Calculated properties

| compound | symmetry | functional | ΔV/V relative to rev-vdW-DF2, relaxed cells [%] |
|---|---|---|---|
| hcp titanium | - | r2SCAN+rVV10 | 1.1 |
| hcp Zn | P63/mmc | optB88-vdW | 5.1 |